Relaxed structures from a DFT study of these cases:
- C on O's site with added H near the interface of amorphous Al2O3 on amorphous InGaZn4O7
- C on O's site near the interface of amorphous Al2O3 on amorphous InGaZn4O7

They can include metastable forms and reference structures, such as a clean host or a free molecule. Learned potentials proposed many of the starting structures, and made any amorphous part.

A periodic cell (Al52CGa11HIn11O154Zn44, charge +1), relaxed in r2SCAN:
274
Lattice="11 0 0 0 11 0 0 0 25.5228" pbc="T T T"
O 2.209 0.328 0.031
Al 3.645 1.365 0.044
Zn 3.594 4.382 0.055
Zn 0.57 1.327 0.176
O 5.536 3.88 0.172
O 8.591 7.775 0.195
Al 10.708 4.59 0.349
Zn 2.343 6.918 0.278
Zn 10.556 7.917 0.434
Zn 5.114 8.655 0.382
Ga 6.671 0.518 0.509
O 7.028 9.748 0.592
In 7.587 5.839 0.667
O 3.227 8.826 0.777
Zn 8.638 2.332 1.413
O 3.015 5.606 1.442
O 6.028 7.215 1.443
O 3.972 1.897 1.702
O 10.439 1.567 1.821
O 6.895 1.375 2.124
O 7.772 3.999 2.066
O 10.867 4.483 2.141
O 0.851 7.622 2.108
In 7.753 8.463 2.134
In 5.722 3.202 2.271
Zn 4.479 6.529 2.384
Zn 1.361 5.734 2.55
O 8.705 6.612 2.592
Zn 2.359 8.882 2.582
Zn 10.677 10.904 2.764
Ga 3.056 0.962 3.018
O 9.535 9.362 2.995
O 1.668 10.681 3.014
Zn 0.344 2.79 3.151
O 4.888 4.883 3.323
Zn 10.475 7.669 3.532
In 8.94 4.824 3.648
O 3.786 7.915 3.615
O 6.952 9.582 3.681
Zn 6.325 0.621 3.84
O 2.165 2.423 3.808
O 4.399 10.991 3.81
O 5.492 2.504 4.388
O 1.952 5.472 4.43
Zn 5.231 8.991 4.412
In 3.435 3.854 4.642
Ga 8.657 10.002 4.639
O 10.201 3.371 4.7
O 10.295 0.161 4.792
Zn 5.759 5.756 4.828
O 0.937 8.405 4.867
Zn 1.101 10.365 5.024
O 9.941 6.332 5.076
Zn 2.613 7.301 5.071
O 7.571 5.006 5.294
O 7.673 0.436 5.366
O 6.375 7.386 5.575
Zn 4.283 0.567 5.678
In 0.382 4.833 5.724
Zn 9.433 1.575 5.895
O 8.917 8.659 5.898
Ga 8.14 6.851 5.958
O 4.656 4.66 6.084
O 2.423 0.206 6.165
In 6.461 3.237 6.175
O 4.998 9.765 6.194
O 1.824 3.571 6.634
In 10.784 8.002 6.606
O 3.294 7.672 6.836
Zn 6.613 10.794 6.879
O 5.399 1.462 7.039
Zn 1.536 1.644 6.991
O 8.215 2.47 7.145
Zn 5.36 8.124 7.185
O 0.556 6.162 7.411
Zn 2.909 9.592 7.358
O 10.724 1.418 7.567
O 0.924 9.281 7.711
O 8.638 6.831 7.817
Zn 4.68 5.139 7.949
O 6.24 4.032 8.215
Zn 2.264 6.837 8.213
O 6.663 9.611 8.397
Zn 9.746 2.804 8.529
Ga 1.996 3.832 8.486
Zn 0.073 10.77 8.544
Zn 4.277 1.2 8.59
O 5.596 6.785 8.565
O 2.592 2.115 8.849
Zn 7.016 2.347 8.794
Zn 7.303 5.557 8.87
Zn 10.243 5.662 8.877
O 3.846 10.319 8.938
O 3.107 5.139 9.093
In 8.118 8.447 9.21
O 0.426 3.957 9.409
O 8.837 4.385 9.365
O 9.525 9.987 9.595
O 2.644 7.658 9.922
O 5.735 1.375 9.984
O 8.609 1.924 10.042
Zn 5.65 10.237 10.078
O 1.153 0.001 10.213
O 10.675 7.038 10.178
Zn 4.752 7.371 10.151
O 7.608 6.867 10.527
Ga 8.557 0.23 10.711
In 2.816 9.695 10.702
In 2.149 1.73 10.93
Ga 8.487 3.575 11.106
Ga 1.265 7.189 11.055
O 6.663 3.892 11.245
Zn 3.439 5.027 11.217
Zn 10.824 9.882 11.19
O 7.26 10.077 11.2
O 4.711 8.919 11.298
Ga 5.431 2.496 11.419
Zn 0.369 4.369 11.365
O 3.704 3.161 11.463
Zn 9.28 6.924 11.551
O 3.476 0.37 11.828
O 4.834 6.208 11.784
O 9.573 4.952 11.875
Zn 6.681 5.761 11.884
O 1.162 8.776 11.97
O 0.647 2.59 12.086
O 1.711 5.688 12.062
O 9.715 0.122 12.151
O 8.554 2.512 12.767
O 9.253 8.314 12.843
Ga 10.198 1.708 12.954
Zn 4.739 7.825 12.981
Zn 7.737 9.509 13.008
O 5.56 1.817 13.219
Al 4.067 0.549 13.454
H 5.812 4.761 13.608
Zn 10.973 8.594 13.652
Zn 9.677 5.297 13.797
O 2.985 7.525 13.837
O 7.665 5.745 13.872
Al 1.981 6.056 14.022
Ga 7.294 2.753 14.135
Zn 4.209 3.144 14.069
O 6.339 8.235 14.117
Zn 1.447 2.736 14.182
O 2.782 4.443 14.22
O 0.192 6.68 14.184
O 3.035 1.601 14.318
C 6.668 4.632 14.298
O 4.241 9.975 14.318
O 0.114 1.239 14.394
O 10.644 3.838 14.444
O 7.226 10.582 14.568
O 1.229 9.627 14.755
Al 2.85 8.912 14.918
Al 7.535 7.258 15.04
Al 5.797 9.757 15.261
Al 0.368 10.988 15.525
O 7.857 1.929 15.726
O 9.072 7.789 15.804
Al 8.136 0.211 15.919
O 1.769 5.995 15.929
O 9.713 10.408 15.928
O 4.759 3.272 16.001
Al 0.148 6.75 16.022
Al 2.955 4.526 16.132
Al 5.958 4.876 16.142
O 4.365 5.748 16.069
Al 10.802 3.856 16.166
O 1.538 3.291 16.266
O 6.869 6.453 16.422
O 5.362 0.188 16.515
O 3.181 8.437 16.569
O 10.108 5.47 16.654
O 6.384 8.931 16.726
O 0.945 0.545 17.006
Al 4.891 1.824 17.041
O 0.341 8.226 17.038
Al 9.719 8.965 16.954
O 7.438 4.188 17.077
O 9.9 2.893 17.261
Al 1.647 2.006 17.502
Al 8.005 2.541 17.519
Al 3.592 6.521 17.488
Al 8.568 5.415 17.628
O 7.767 0.067 17.69
Al 1.93 8.677 17.821
O 3.334 1.578 17.883
O 3.113 4.74 17.93
Al 6.478 7.527 17.902
Al 6.11 10.299 17.97
O 6.178 2.353 18.181
O 5.066 6.616 18.521
O 2.437 7.22 18.624
O 7.83 6.65 18.689
O 9.469 9.42 18.662
O 2.245 10.074 18.815
O 1.135 2.93 18.921
O 8.807 1.92 19.1
Al 10.227 3.083 19.116
O 9.22 4.595 19.15
O 6.042 8.887 19.116
Al 8.961 0.155 19.231
Al 3.353 0.393 19.223
O 5.109 0.169 19.309
Al 2.531 4.175 19.48
Al 5.771 3.104 19.708
O 3.965 3.108 20.103
O 6.484 4.691 20.084
O 1.171 5.299 20.06
Al 5.233 5.934 20.143
O 0.756 8.439 20.119
Al 10.023 8.5 20.065
O 10.694 0.266 20.248
Al 8.236 5.631 20.216
Al 2.042 6.973 20.335
Al 1.208 10.169 20.4
O 9.453 6.963 20.53
Al 5.065 8.659 20.583
O 7.777 10.826 20.552
O 3.597 5.591 20.657
O 2.474 0.449 20.775
Al 6.123 0.356 20.844
O 10.57 3.039 20.951
O 3.331 8.351 20.977
O 5.937 2.078 21.142
O 5.883 7.184 21.226
Al 0.588 4.39 21.425
O 9.53 9.196 21.643
Al 10.771 1.436 21.67
O 5.314 10.011 21.663
Al 4.3 2.641 21.846
O 2.196 3.787 22.062
O 8.362 5.578 22.071
O 1.84 6.657 22.142
Al 9.057 7.323 22.222
Al 8.423 10.501 22.226
O 0.972 10.085 22.348
O 9.259 1.142 22.523
Al 3.302 5.349 22.519
Al 2.379 0.332 22.568
Al 2.987 8.092 22.747
O 3.988 1.164 22.775
O 4.737 4.097 22.82
O 1.093 1.619 22.946
O 6.863 0.333 23.011
O 10.797 4.843 22.967
O 7.656 7.952 23.038
Al 5.991 7.242 23.111
O 4.221 6.851 23.179
O 10.452 7.527 23.317
O 7.575 3.391 23.41
Al 8.974 4.593 23.357
Al 10.643 9.342 23.384
Al 5.096 10.588 23.39
O 3.274 9.869 23.495
Al 7.927 1.672 23.555
Al 0.824 6.375 23.659
Al 1.663 3.27 23.775
O 8.992 9.971 23.901
Al 6.06 4.228 24.008
O 2.305 5.116 24.109
O 5.773 8.892 24.105
O 6.537 5.896 24.241
O 1.944 7.894 24.221
Al 7.733 8.913 24.571
O 3.038 2.745 24.757
Al 2.146 9.588 25.02
O 5.072 0.429 25.094
O 0.41 3.167 25.105
O 9.095 4.748 25.14
O 0.322 9.58 25.1
O 8.048 1.489 25.283
O 0.377 6.157 25.439

A periodic cell (Al52CGa11HIn11O154Zn44, charge +1), relaxed in r2SCAN:
274
Lattice="11 0 0 0 11 0 0 0 25.5228" pbc="T T T"
O 2.232 0.343 0.025
Zn 3.639 4.427 0.044
Al 3.674 1.371 0.065
Zn 0.606 1.342 0.238
O 5.599 3.945 0.165
O 8.602 7.749 0.169
Al 10.742 4.585 0.364
Zn 2.283 7.001 0.412
Zn 10.559 7.905 0.412
Zn 5.135 8.643 0.389
Ga 6.697 0.512 0.526
O 7.058 9.742 0.597
In 7.598 5.811 0.653
O 3.257 8.857 0.81
Zn 8.66 2.324 1.433
O 3.031 5.608 1.446
O 6.054 7.197 1.431
O 3.998 1.898 1.721
O 10.453 1.562 1.846
O 6.918 1.379 2.134
O 7.792 4.001 2.07
O 0.907 7.612 2.069
In 7.778 8.45 2.134
O 10.887 4.481 2.151
In 5.738 3.205 2.282
Zn 4.5 6.529 2.386
Zn 1.386 5.707 2.584
O 8.757 6.613 2.574
Zn 2.382 8.907 2.653
Zn 10.732 10.904 2.828
Ga 3.071 0.958 3.047
O 9.554 9.368 2.983
O 1.69 10.69 3.046
Zn 0.348 2.791 3.18
O 4.902 4.883 3.329
Zn 10.496 7.666 3.493
O 3.813 7.898 3.632
In 8.948 4.833 3.662
O 6.964 9.561 3.679
Zn 6.345 0.605 3.841
O 2.177 2.435 3.803
O 4.432 10.973 3.796
O 5.486 2.501 4.396
O 1.95 5.46 4.455
Zn 5.261 8.964 4.46
In 3.44 3.855 4.639
Ga 8.663 9.996 4.637
O 10.198 3.372 4.712
O 10.287 0.163 4.816
O 0.946 8.367 4.8
Zn 5.736 5.774 4.851
O 9.956 6.312 5.072
Zn 2.622 7.285 5.079
Zn 1.04 10.323 5.232
O 7.557 5.027 5.289
O 7.667 0.417 5.377
Zn 4.335 0.589 5.649
O 6.348 7.398 5.606
In 0.368 4.839 5.765
Zn 9.422 1.594 5.905
O 8.92 8.632 5.861
Ga 8.117 6.856 5.974
O 2.48 0.312 6.149
O 4.636 4.666 6.092
In 6.441 3.255 6.184
O 4.973 9.757 6.228
In 10.785 7.95 6.555
O 1.818 3.613 6.672
O 3.252 7.692 6.848
Zn 6.623 10.757 6.903
O 5.419 1.448 7.045
Zn 1.514 1.686 6.976
O 8.192 2.49 7.141
Zn 5.386 8.134 7.272
O 0.831 9.535 7.336
Zn 2.933 9.623 7.3
O 0.517 6.178 7.482
O 10.705 1.531 7.569
O 8.641 6.823 7.804
Zn 4.621 5.104 7.973
O 6.179 4.002 8.234
Zn 2.302 6.835 8.247
O 6.744 9.51 8.373
Zn 4.195 1.19 8.527
Ga 1.908 3.864 8.524
Zn 0.021 10.829 8.49
Zn 9.659 2.873 8.554
O 5.509 6.728 8.579
Zn 6.954 2.304 8.757
O 2.568 2.173 8.905
Zn 7.222 5.584 8.891
Zn 10.108 5.721 8.949
O 3.841 10.296 8.918
O 3.051 5.153 9.139
In 8.319 8.457 9.273
O 0.325 4.019 9.415
O 8.7 4.412 9.415
O 9.557 10.122 9.616
O 5.657 1.304 9.886
O 2.13 7.791 9.861
Zn 5.659 10.164 9.982
O 8.511 1.97 10.076
O 1.173 10.994 10.095
O 10.168 7.132 10.337
Zn 5.447 7.243 10.434
O 7.41 7.011 10.483
In 2.803 9.598 10.645
Ga 8.547 0.286 10.754
In 2.069 1.713 10.94
Ga 0.85 7.285 11.043
Zn 3.357 5.125 11.147
O 7.268 10.067 11.134
Ga 8.319 3.571 11.165
O 4.696 8.84 11.252
Zn 10.905 10.191 11.297
Ga 5.376 2.319 11.38
O 6.502 3.793 11.419
Zn 0.291 4.355 11.379
O 3.68 3.161 11.563
O 9.494 4.83 11.895
Zn 8.741 6.796 11.868
O 3.107 0.222 11.956
O 1.569 5.782 11.958
O 4.806 6.111 11.969
O 0.605 2.595 12.135
O 0.877 8.787 12.088
O 9.644 0.238 12.244
O 5.589 1.147 12.83
O 8.327 2.43 12.913
Zn 6.165 5.092 12.883
Zn 4.688 7.837 13.003
Zn 7.534 9.634 12.963
Ga 10.082 1.883 13.167
O 8.858 8.243 13.324
Al 4.002 0.507 13.416
Zn 4.147 3.494 13.619
O 7.749 5.914 13.678
Zn 10.743 8.564 13.692
Zn 9.507 5.098 13.834
O 2.905 7.553 13.782
Al 1.829 6.131 13.868
Ga 6.981 1.844 14.12
Zn 1.54 2.58 14.122
O 2.54 4.488 14.135
O 0.055 6.596 14.131
O 6.272 8.405 14.116
O 0.233 1.099 14.323
O 3.311 1.823 14.302
O 10.422 3.567 14.404
O 4.13 10.007 14.417
O 7.157 10.833 14.585
C 5.867 3.416 14.659
H 6.714 4.113 14.8
Al 7.724 7.37 14.768
Al 2.776 8.873 14.931
O 1.117 9.493 14.867
Al 5.752 9.802 15.261
Al 0.326 10.926 15.557
O 7.927 1.833 15.918
O 4.28 5.673 15.9
O 1.715 6.141 15.882
O 9.217 7.673 15.938
O 5.224 3.311 16.008
Al 2.716 4.654 15.993
Al 0.03 6.798 15.976
O 9.673 10.349 16.017
Al 8.093 0.126 16.128
Al 10.737 3.735 16.096
O 6.81 6.571 16.134
O 1.486 3.278 16.183
Al 5.88 5.092 16.532
O 5.383 0.186 16.569
O 10.182 5.368 16.59
O 3.219 8.37 16.57
O 6.596 9.052 16.677
O 0.973 0.565 16.98
Al 5.006 1.84 17.06
O 7.479 4.301 17.098
Al 9.777 8.919 17.064
O 0.382 8.174 17.162
O 9.911 2.892 17.322
Al 3.566 6.548 17.329
Al 1.697 2.02 17.452
Al 8.032 2.598 17.555
Al 8.737 5.401 17.638
Al 6.558 7.526 17.707
O 3.406 1.626 17.838
O 3.06 4.74 17.787
O 7.741 0.015 17.879
Al 1.977 8.648 17.877
Al 6.1 10.273 18.025
O 6.23 2.402 18.238
O 5.248 6.277 18.193
O 7.897 6.676 18.553
O 2.634 7.231 18.662
O 9.516 9.451 18.727
O 2.312 10.099 18.796
O 1.194 2.928 18.881
O 5.8 8.739 18.956
Al 10.28 3.074 19.139
Al 3.402 0.434 19.212
O 8.825 1.945 19.162
O 9.311 4.63 19.178
Al 8.968 0.172 19.298
O 5.152 0.158 19.36
Al 2.565 4.177 19.376
Al 5.828 3.126 19.77
Al 5.31 5.954 20.014
O 4.008 3.156 20.053
O 6.57 4.719 20.08
O 1.256 5.287 20.052
O 0.835 8.436 20.083
Al 10.101 8.538 20.099
Al 8.276 5.66 20.203
O 10.743 0.27 20.266
Al 2.148 6.959 20.346
Al 1.276 10.18 20.399
O 9.414 7.036 20.499
O 3.688 5.644 20.597
Al 5.041 8.682 20.573
O 7.79 10.787 20.606
O 2.519 0.48 20.765
Al 6.157 0.382 20.937
O 10.663 3.027 20.948
O 3.332 8.388 21.004
O 5.926 7.207 21.125
O 5.931 2.104 21.185
Al 0.702 4.36 21.425
Al 10.815 1.428 21.691
O 9.632 9.221 21.683
O 5.344 9.993 21.68
Al 4.231 2.687 21.845
O 2.328 3.739 22.049
O 8.461 5.58 22.061
O 1.906 6.634 22.138
Al 9.108 7.322 22.224
O 1.039 10.083 22.342
Al 8.462 10.48 22.264
O 9.293 1.137 22.533
Al 3.387 5.368 22.503
Al 2.42 0.34 22.574
O 4.016 1.173 22.768
O 4.793 4.124 22.796
Al 3.027 8.103 22.772
O 6.883 0.345 23.003
O 1.137 1.629 22.951
O 10.892 4.797 22.962
O 7.691 8 22.977
O 4.287 6.872 23.132
Al 6.044 7.257 23.064
O 10.517 7.504 23.299
O 7.629 3.399 23.39
Al 9.05 4.58 23.351
Al 10.692 9.333 23.378
Al 5.118 10.584 23.413
O 3.316 9.873 23.516
Al 7.957 1.678 23.561
Al 0.905 6.357 23.673
Al 1.72 3.278 23.797
O 9.027 9.961 23.927
Al 6.114 4.247 23.982
O 2.362 5.106 24.08
O 5.817 8.885 24.111
O 6.603 5.915 24.182
O 2.009 7.874 24.242
Al 7.752 8.905 24.573
O 3.111 2.761 24.762
Al 2.183 9.594 25.039
O 5.099 0.43 25.103
O 0.474 3.17 25.131
O 9.139 4.737 25.132
O 0.363 9.555 25.087
O 8.06 1.496 25.288
O 0.407 6.144 25.43

A periodic cell (Al52CGa11HIn11O154Zn44, charge +2, net moment 1 μB), relaxed in r2SCAN:
274
Lattice="11 0 0 0 11 0 0 0 25.5228" pbc="T T T"
O 2.231 0.339 0.029
Zn 3.639 4.421 0.046
Al 3.672 1.369 0.065
Zn 0.603 1.338 0.237
O 5.6 3.945 0.166
O 8.599 7.745 0.172
Al 10.739 4.583 0.368
Zn 2.286 6.993 0.41
Zn 10.558 7.901 0.409
Zn 5.137 8.644 0.396
Ga 6.694 0.508 0.526
O 7.053 9.737 0.602
In 7.593 5.808 0.651
O 3.257 8.852 0.81
Zn 8.66 2.324 1.425
O 3.032 5.602 1.449
O 6.06 7.194 1.435
O 3.999 1.898 1.72
O 10.452 1.56 1.848
O 6.919 1.378 2.134
O 7.792 4 2.072
O 0.911 7.609 2.067
In 7.781 8.447 2.138
O 10.885 4.48 2.157
In 5.74 3.199 2.277
Zn 4.504 6.522 2.38
Zn 1.387 5.704 2.582
O 8.773 6.617 2.586
Zn 2.383 8.901 2.648
Zn 10.728 10.904 2.827
Ga 3.076 0.954 3.045
O 9.556 9.365 2.995
O 1.692 10.686 3.057
Zn 0.353 2.789 3.177
O 4.914 4.876 3.326
Zn 10.498 7.658 3.481
O 3.819 7.892 3.628
In 8.954 4.829 3.659
O 6.972 9.554 3.689
Zn 6.361 0.588 3.831
O 2.18 2.429 3.808
O 4.44 10.964 3.787
O 5.468 2.484 4.409
Zn 5.251 8.977 4.444
O 1.954 5.456 4.455
In 3.449 3.854 4.627
Ga 8.675 9.986 4.649
O 10.205 3.372 4.715
O 10.302 0.155 4.825
Zn 5.748 5.779 4.838
O 0.963 8.368 4.789
O 9.954 6.321 5.092
Zn 2.635 7.277 5.073
Zn 1.078 10.331 5.194
O 7.564 5.021 5.289
O 7.675 0.41 5.381
Zn 4.361 0.62 5.633
O 6.364 7.396 5.603
In 0.371 4.843 5.762
Zn 9.427 1.589 5.894
O 8.925 8.638 5.903
Ga 8.13 6.853 5.982
O 2.503 0.325 6.139
O 4.644 4.67 6.083
In 6.448 3.262 6.172
O 4.97 9.763 6.224
In 10.811 7.968 6.538
O 1.812 3.609 6.677
O 3.272 7.684 6.844
Zn 1.499 1.684 6.935
Zn 6.628 10.736 6.894
O 5.447 1.443 7.062
O 8.204 2.498 7.129
Zn 5.385 8.118 7.241
Zn 2.965 9.631 7.275
O 0.872 9.524 7.35
O 0.519 6.189 7.484
O 10.711 1.515 7.574
O 8.611 6.801 7.833
Zn 4.628 5.106 7.958
O 6.178 3.992 8.236
Zn 2.3 6.844 8.236
O 6.731 9.498 8.381
Zn 4.193 1.195 8.514
Zn 9.667 2.867 8.533
Ga 1.915 3.857 8.521
Zn 0.024 10.808 8.482
O 5.534 6.727 8.572
Zn 6.952 2.277 8.718
O 2.583 2.178 8.931
Zn 7.227 5.558 8.878
Zn 10.125 5.716 8.931
O 3.845 10.304 8.917
O 3.06 5.153 9.125
In 8.284 8.427 9.277
O 0.34 4.016 9.425
O 8.723 4.404 9.41
O 9.555 10.081 9.612
O 5.662 1.31 9.892
O 2.195 7.764 9.882
Zn 5.655 10.189 9.974
O 8.515 1.952 10.058
O 1.159 10.985 10.104
O 10.212 7.121 10.332
Zn 5.401 7.32 10.374
O 7.392 6.966 10.566
In 2.798 9.614 10.631
Ga 8.549 0.264 10.725
In 2.05 1.71 10.933
Ga 0.895 7.276 11.045
Ga 8.356 3.549 11.132
Zn 3.362 5.143 11.113
O 7.263 10.059 11.131
O 4.693 8.874 11.267
Zn 10.889 10.165 11.296
Ga 5.391 2.343 11.362
O 6.536 3.805 11.396
Zn 0.302 4.353 11.381
O 3.704 3.186 11.581
Zn 8.873 6.849 11.844
O 3.125 0.243 11.943
O 9.499 4.828 11.898
O 4.797 6.146 11.931
O 1.59 5.77 11.972
O 0.893 8.781 12.087
O 9.631 0.235 12.228
O 0.608 2.592 12.15
Zn 6.456 5.428 12.452
O 5.577 1.201 12.853
O 8.316 2.436 12.914
Zn 4.686 7.864 13.002
Zn 7.556 9.628 12.957
Ga 10.073 1.866 13.161
O 8.891 8.245 13.314
Al 4 0.488 13.418
Zn 4.054 3.404 13.573
O 7.776 5.907 13.722
Zn 10.775 8.558 13.703
Zn 9.528 5.087 13.836
O 2.92 7.544 13.798
Al 1.846 6.123 13.877
Ga 6.982 1.836 14.097
O 0.074 6.582 14.141
O 6.294 8.402 14.118
Zn 1.505 2.553 14.158
O 2.547 4.476 14.162
O 0.212 1.069 14.317
O 3.281 1.773 14.337
O 10.419 3.543 14.411
O 4.146 9.989 14.412
O 7.149 10.841 14.567
H 6.356 4.34 14.697
C 5.792 3.389 14.773
Al 7.739 7.375 14.785
Al 2.785 8.865 14.946
O 1.129 9.49 14.875
Al 5.768 9.793 15.266
Al 0.314 10.912 15.565
O 7.875 1.85 15.888
O 4.291 5.62 15.919
O 1.732 6.145 15.904
O 9.23 7.662 15.932
O 5.242 3.269 16.029
Al 2.695 4.639 16.02
Al 0.035 6.791 15.989
O 9.654 10.343 16.008
Al 8.08 0.13 16.12
Al 10.715 3.715 16.107
O 6.8 6.61 16.149
O 1.468 3.264 16.196
O 5.374 0.167 16.576
Al 5.892 5.156 16.623
O 10.185 5.355 16.594
O 3.226 8.362 16.582
O 6.671 9.09 16.682
O 0.942 0.56 16.99
Al 4.977 1.791 17.112
O 7.468 4.309 17.105
Al 9.767 8.917 17.066
O 0.378 8.177 17.164
O 9.876 2.87 17.325
Al 3.548 6.543 17.325
Al 1.669 2.007 17.477
Al 8.009 2.586 17.567
Al 8.743 5.397 17.65
Al 6.577 7.558 17.723
O 3.055 4.726 17.802
O 7.743 0.087 17.876
O 3.378 1.611 17.853
Al 1.969 8.644 17.896
Al 6.121 10.292 18.041
O 6.207 2.417 18.234
O 5.256 6.278 18.19
O 7.902 6.68 18.552
O 2.629 7.221 18.665
O 9.488 9.457 18.722
O 2.311 10.1 18.801
O 1.171 2.933 18.889
O 5.796 8.752 18.946
Al 3.398 0.427 19.236
O 8.8 1.968 19.193
Al 10.264 3.075 19.158
O 9.312 4.636 19.184
Al 8.969 0.191 19.312
O 5.156 0.177 19.36
Al 2.56 4.179 19.401
Al 5.821 3.126 19.784
Al 5.303 5.95 20.021
O 4.001 3.144 20.058
O 6.567 4.72 20.075
O 1.244 5.288 20.058
O 0.822 8.441 20.065
Al 10.086 8.543 20.094
Al 8.275 5.66 20.214
O 10.732 0.278 20.261
Al 2.135 6.957 20.35
Al 1.263 10.181 20.405
O 9.408 7.039 20.5
O 3.679 5.632 20.591
Al 5.031 8.681 20.571
O 7.782 10.781 20.602
O 2.505 0.48 20.774
Al 6.159 0.386 20.965
O 10.652 3.03 20.962
O 3.323 8.383 21
O 5.921 7.21 21.115
O 5.929 2.109 21.195
Al 0.692 4.363 21.435
Al 10.809 1.429 21.7
O 9.628 9.222 21.681
O 5.329 9.992 21.676
Al 4.223 2.685 21.855
O 2.321 3.739 22.049
O 8.458 5.58 22.064
O 1.9 6.633 22.139
Al 9.105 7.324 22.227
O 1.028 10.085 22.339
Al 8.456 10.473 22.264
O 9.284 1.131 22.531
Al 3.381 5.366 22.509
Al 2.411 0.338 22.583
O 4.01 1.168 22.769
O 4.788 4.126 22.796
Al 3.02 8.101 22.773
O 6.873 0.344 22.989
O 1.131 1.628 22.959
O 10.887 4.801 22.97
O 7.685 8.003 22.974
O 4.284 6.872 23.124
Al 6.04 7.258 23.066
O 10.512 7.506 23.303
O 7.625 3.398 23.389
Al 9.045 4.579 23.355
Al 10.686 9.334 23.383
Al 5.108 10.577 23.416
O 3.307 9.87 23.516
Al 7.949 1.677 23.557
Al 0.899 6.357 23.678
Al 1.716 3.278 23.802
O 9.019 9.959 23.928
Al 6.111 4.247 23.982
O 2.359 5.105 24.082
O 5.811 8.885 24.111
O 6.6 5.916 24.18
O 2.005 7.871 24.244
Al 7.748 8.901 24.576
O 3.111 2.758 24.759
Al 2.18 9.59 25.044
O 5.097 0.427 25.103
O 0.472 3.169 25.137
O 9.134 4.733 25.137
O 0.36 9.556 25.089
O 8.053 1.492 25.284
O 0.404 6.141 25.434
